compound & case & theory & remark & O 1s binding energy (referenced to the vacuum level of the adsorbate-free surface, calibrated to one measured line) [eV] & O 1s BE shift from the substrate signal [eV] \\
\hline
(101) face of alpha-cristobalite SiO2 carrying 4.9 hydroxyls per square nanometre as single silanols & surface O atom (bonded to H and Si, and to Ru of the adsorbate; 0.3 Å below the adsorbate-free surface's top heavy atom) beside the adsorbed product of the step O-Ru(C5H5)* + H2 → O-RuH* + CpH (earlier: RuCp2 binds at O-H and loses Cp as CpH), adsorbate coverage of 0.61 per nm² & PBEsol ΔSCF on r²SCAN+rVV10 geometries & its lab check passed, but had no case like this; the product may have lower forms & 539.38 & 1.44 \\